First-principles data

Nb_Li at the 180° (11-20) DW in R3c-LiTaO3 (Y-wall, charge state +4, defect site (0.25, 0.25, 0.25) in rhombohedral coordinates of the non-polar reference structure, 81 Å² wall area per defect) was studied in r²SCAN+rVV10, where its shortest bond of Nb (at its best place at the wall) equals 1.90 Å, its Bader charge of Nb (at its best place at the wall) equals 2.85 e, its shortest bond of Nb (in its preferred domain) equals 1.90 Å and its Bader charge of Nb (in its preferred domain) equals 2.86 e.